First-principles data

1. Cd2HgS3 in Cmc21, #36: PET-OMat-S (machine-learned potential) bulk modulus 52 GPa